DFT results

Q: What does optB88-vdW give for ordered SnGeTe$_{2.25}$S$_{0.75}$ (P1)?
A: The average electron effective mass is 0.32 mₑ.

Task: estimate the PBE+U result for Li$_6$VPO$_8$ (Pm) (remark: doubtful).
Answer: average electron effective mass 7.52 mₑ

Q: What does PBEsol give for Al4P3N (P-43m)?
A: The average electron effective mass is 0.22 mₑ.

Q: What does LDA give for ordered GeS$_{0.5}$Te$_{0.125}$Se$_{0.375}$ (Cm)?
A: The average electron effective mass is 0.30 mₑ.

Task: estimate the LDA result for ordered W$_{0.25}$Mo$_{0.75}$Te$_{0.5}$S$_{1.5}$ (Pm) (remark: doubtful).
Answer: average electron effective mass 0.62 mₑ

Q: What does revPBE give for ordered GeS$_{0.5}$Te$_{0.25}$Se$_{0.25}$ (Pc)?
A: The average electron effective mass is 0.31 mₑ.

Task: estimate the vdW-DF result for Mg3ZnSiGeO8 (P3m1).
Answer: average electron effective mass 0.36 mₑ

Q: What does LDA give for an ultrathin sheet of ordered GeS$_{0.5}$Se$_{0.5}$ (Pmc2$_1$) (1 layer)?
A: The average electron effective mass is 0.27 mₑ.

Q: What does PBE+D3(BJ) give for an ultrathin sheet of MgSn$_5$O$_6$ (Pmm2) (1 layer)?
A: The average electron effective mass is 1.00 mₑ.

Task: estimate the PBEsol result for ordered In$_{0.5}$Ga$_{0.5}$AlSe$_3$ (P1).
Answer: average electron effective mass 0.16 mₑ

Q: What does LDA give for ordered CdIn$_{0.5}$Ga$_{1.5}$S$_4$ (C2)?
A: The average electron effective mass is 0.20 mₑ.

Q: What does PBEsol give for Mg$_2$CdHg$_3$S$_6$ (Cm)?
A: The average electron effective mass is 0.08 mₑ.

Q: What does vdW-DF-cx give for ordered HfSn$_{0.5}$Si$_{0.5}$O$_4$ (Pmm2)?
A: The average electron effective mass is 1.09 mₑ.

Q: What does PBE give for Tl$_9$SbAs$_2$S$_9$ (P3m1)?
A: The average electron effective mass is 0.52 mₑ.

Task: estimate the r2SCAN result for HfSn$_2$S$_6$ (C2/m).
Answer: average electron effective mass 0.73 mₑ

Task: estimate the PBEsol result for NaSbO2 (C2/c).
Answer: average electron effective mass 0.40 mₑ

Q: What does GLLB-SC give for W2MoS5Te (Cm) (remark: doubtful)?
A: The average electron effective mass is 0.62 mₑ.

Q: What does r²SCAN+D3(BJ) give for a sheet of Ga4SeS3 (Cm) (1 layer)?
A: The average electron effective mass is 0.24 mₑ.

Task: estimate the PBEsol result for ordered Be$_3$Zn$_{0.5}$Cd$_{0.5}$O$_4$ (Imm2).
Answer: average electron effective mass 0.45 mₑ

Q: What does PBEsol give for ordered MgSi$_{0.75}$Ge$_{0.25}$N$_2$ (P1)?
A: The average electron effective mass is 0.32 mₑ.

Q: What does rev-vdW-DF2 give for an ultrathin sheet of 1T-tin diselenide (2 layers)?
A: The average electron effective mass is 0.31 mₑ.

Q: What does PBEsol give for titanium orthosilicate (Pmc2$_1$) (remark: doubtful)?
A: The average electron effective mass is 2.20 mₑ.

Task: estimate the revPBE result for YGaO$_3$ (R-3c).
Answer: average electron effective mass 0.53 mₑ

Task: estimate the r2SCAN result for MgVPO$_6$ (Cm) (remark: doubtful).
Answer: average electron effective mass 2.68 mₑ

Q: What does LDA give for ordered In$_{0.75}$Ga$_{0.25}$Se$_{0.75}$S$_{0.25}$ (Cm)?
A: The average electron effective mass is 0.09 mₑ.

Task: estimate the LDA result for Sb2SSeTe (R3m).
Answer: average electron effective mass 0.94 mₑ

Q: What does PBEsol give for BaSr$_4$Ta$_2$Nb$_2$O$_{15}$ (P3m1)?
A: The average electron effective mass is 0.77 mₑ.

Task: estimate the PBEsol result for ordered Cs$_2$HgTe$_{0.5}$S$_{1.5}$ (Pm).
Answer: average electron effective mass 0.50 mₑ

Task: estimate the LDA result for Cs2MgZnF6 (Fm-3m).
Answer: average electron effective mass 0.47 mₑ

Q: What does PBE+D3 give for ordered In$_{0.3}$Ga$_{0.3}$Al$_{0.4}$Sb (Pm) (remark: doubtful: the gap is so narrow that the bands may be inverted)?
A: The average electron effective mass is 0.03 mₑ.

Task: estimate the r2SCAN result for InGaO3 (R3c).
Answer: average electron effective mass 0.21 mₑ

Q: What does PBEsol+D3(BJ) give for a sheet of Sn2SSe3 (P21/m) (3 layers) (remark: doubtful)?
A: The average electron effective mass is 0.37 mₑ.